First-principles data

transition-state theory on r2SCAN+rVV10 gives the reaction O-H* + Ru(cymene)(chd) → O-Ru(cymene)(chd·H)* (Ru(cymene)(chd) = (1,3-cyclohexadiene)(p-cymene)ruthenium) at a full inhibitor layer of bis(dimethylamino)dimethylsilane (bound by SiMe2(NMe2)2 + H* → SiC4H12N* + C2H7N; 0.7 per nm²) on methylated a-SiO2 (SiOCH model) with 2.8 Si-CH3 and 1.4 OH per nm² (surface cell area 1.45 nm², p = 10 Pa) (remark: not checked against measurements; from a constrained structure, not a true saddle; one patch of a glass that a learned potential made; the product can fall back, so it assumes a further step that takes 1 s; the slab may have a lower form; with estimated vibrations) a log10 of the net rate per site in s⁻¹, ignoring competing reactions (150 °C) of -16.7, a log10 of the net rate per site in s⁻¹, ignoring competing reactions (250 °C) of -14.2 and a log10 of the net rate per site in s⁻¹, ignoring competing reactions (350 °C) of -13.8. PBE0-D3(BJ) gives the gas-phase reaction Ni(dmamp)2 + NH3 → Ni(NH2)(dmamp) + Hdmamp (dmamp: 1-dimethylamino-2-methyl-2-propoxo) (remark: not checked against measurements; the saddle lies below the separated products; a ground state's spin is unsure; the products need a change of spin; the barrier from the reactants' complex may be much higher) an activation enthalpy at 298 K (one step, from separated reactants) of 61.2 kJ/mol and an activation entropy at 298 K and 1 bar (one step, from separated reactants) of -146 J/(mol K). r2SCAN+rVV10 predicts that one Cr adatom on free-standing 1L 1H-MoS2 with one substitutional Re (Re_Mo) (as-landed position, N_sheet = 81 with PBC) has a highest filled level relative to the vacuum (on the atom's side) of -4.42 eV and a lowest empty level relative to the vacuum (on the atom's side) of -4.16 eV. r2SCAN+rVV10 predicts that Sn(NMe2)4 adsorbed on bare Pt(111) (undissociated, 0.94 molecules/nm²) (remark: this method missed its lab check; partly dissociated, with a bond stretched by over 18%) has an adsorption energy (negative if bound) of -4.56 eV.